Within PET-OMat-S (machine-learned potential), Cd₈S₃Se₄Te (P4/mmm) is found to have a mean atomic volume of 23.4 A^3/atom.

SnTe₃ (P4/mmm) was studied in revTPSS (remark: doubtful), where its average DOS within approximately ±0.2 eV of the Fermi level equals 0.515 states/eV per atom and its mean magnitude of the group velocity on the Fermi surface equals 9.424 10⁵ m/s.

AuCu₂GaS₄ (I4̄2m) was studied in PET-OMat-S (machine-learned potential), where its mean atomic volume equals 19.6 A^3/atom.

Within SevenNet-0 (machine-learned potential), La₂CdS₄ (Fd3̄m) is found to have an aggregate compressional wave velocity VP of 4.167 km/s, a transverse acoustic velocity vT in polycrystalline form of 2.084 km/s and a Debye temperature ΘD from the average sound velocity of 225.4 K.

FeCo₂Pt₄Ni (P2/m) was studied in PET-OMat-S (machine-learned potential), where its K0 equals 84 GPa.

Ba₂SrHgO₄ (P2/m) was studied in r²SCAN, where its theoretical Eg^dir equals 1.726 eV.

FeSnPb (Ima2) (AFM, alternating (110) planes) was studied in HISS (remark: doubtful: this method may have relaxed the cell to another structure than the given one), where its average DOS within approximately ±0.4 eV of the Fermi level equals 0.414 states/eV per atom, its largest atomic spin magnetic moment equals 3.004 μ_B and its total energy with respect to the ferromagnetically initialised solution equals 149.6 meV per Fe atom.

Ti6MoSb2 (P-62m) was studied in PBEsol, where its formation energy from the elements equals -0.31 eV/atom.

La₃CdO₄ (Pm3̄m) was studied in PBEsol+SOC, where its theoretical energy band gap equals 0.00 eV.

C₁₀H₈BI₂N₂ (P1̄) was studied in r2SCAN+D3(BJ), where its arithmetic mean of the Voigt and Reuss shear moduli equals 4.19 GPa, its VRH Young's modulus equals 11.03 GPa and its νH equals 0.315.

Within HISS+SOC, Hf₆AlGa₂N₃ (C2/m) is found to have a theoretical energy band gap of 0.00 eV.

Within HSE06, TiMnPd₆ (P4/mmm) (P = 10 GPa) is found to have an elastic stiffness constant C13 of 191.9 GPa, an elastic stiffness constant C33 of 254.9 GPa, an elastic stiffness constant C44 of 116.0 GPa, a largest atomic spin magnetic moment of 4.437 μ_B, a νH of 0.351 and an aggregate compressional wave velocity VP of 5.318 km/s.

Within r²SCAN, BaWAs₃ (C2/m) is found to have an average DOS within approximately ±0.2 eV of the Fermi level of 0.359 states/eV per atom.

C₁₂H₈AuN₅O₃ (C2) was studied in CAM-B3LYP, where its theoretical energy band gap equals 6.02 eV.

Within rVV10, C₂F₃N (P2₁/c) (P = 1.5 GPa) is found to have a theoretical energy band gap of 6.49 eV.

SrCa₃Po₄ (Pm3̄m) was studied in PBEsol, where its K0 equals 35 GPa.

CdMg7S5Se3 (P3m1) was studied in SevenNet-0 (machine-learned potential), where its lowest optical phonon frequency at Γ (imaginary shown as negative) equals 25.31 cm^-1.

Ni3Pt4Cu (P4/mmm) (at 5 GPa) was studied in PBEsol, where its change in cell volume equals -1.930 %.

Within r2SCAN+D3(BJ), GeH2ClI (Pna21) (at 2 GPa) is found to have a mean atomic volume of 20.3 A^3/atom.

BaMgAg₂Al (F222) (ordered variant in F222) was studied in PET-OMAD-S (machine-learned potential), where its formation energy from the elements equals -0.20 eV/atom.

PPbF₇ (P1̄) was studied in HSE06, where its theoretical energy band gap equals 7.21 eV.

Within PBEsol, FeIrMnGa (F-43m) is found to have an elastic stiffness constant C12 of 180.4 GPa, an elastic stiffness constant C44 of 137.1 GPa, a largest atomic spin magnetic moment of 2.858 μ_B and a νH of 0.340.

Within PBEsol, In₄AlSb₅ (R3̄m) is found to have a theoretical energy band gap of 0.00 eV.

Within PBEsol, Ba2Mo3O8 (C2/m) is found to have an average DOS within approximately ±0.4 eV of the Fermi level of 0.450 states/eV per atom, a spin polarization near the Fermi level of 48.30 % and a largest atomic spin magnetic moment of 1.901 μ_B.